First-principles data

[r²SCAN] YCoSi (space group I4/mmm): energy above hull = 43 meV/atom
[r2SCAN+U] PbCo(PO₄)₂ (space group C2/m): energy above hull = 40 meV/atom, density = 5.28 g/cm³
[r²SCAN] Sm2O3 (space group C2/m): energy above hull = 14 meV/atom
[r²SCAN] Sr3CuN2 (space group C2/c): energy above hull = 98 meV/atom, cohesive energy = 3.66 eV/atom, density = 4.48 g/cm³
[r²SCAN] ordered FeGa₀.₅Al₀.₅ (space group P4/mmm): energy above hull = 5 meV/atom, states at Fermi level = 0.20 per eV per atom, unenhanced Sommerfeld coefficient = 0.96 mJ/(mol K²), density = 6.76 g/cm³
[r²SCAN] AuCd-type NbPt: energy above hull = 18 meV/atom, states at Fermi level = 0.54 per eV per atom, unenhanced Sommerfeld coefficient = 2.54 mJ/(mol K²)
[r²SCAN] Mg₂HfPt₃ (space group P3̄m1): energy above hull = 24 meV/atom
[r2SCAN+U] SrMoF₆ (space group R3̄): energy above hull = 14 meV/atom
[r²SCAN] In₃Sn (space group Immm): energy above hull = 84 meV/atom
[r²SCAN] NiPt₃ (space group P6̄m2): energy above hull = 80 meV/atom, states at Fermi level = 0.88 per eV per atom, unenhanced Sommerfeld coefficient = 8.28 mJ/(mol K²), formation energy with spin-orbit coupling = -0.012 eV/atom
[r²SCAN] CrRh (space group C2/m): energy above hull = 38 meV/atom
[r2SCAN+rVV10] Ca5Sb2As (space group Pnma): energy above hull = 0.0 meV/atom, cohesive energy = 3.73 eV/atom, density = 3.71 g/cm³, formation energy with spin-orbit coupling = -1.268 eV/atom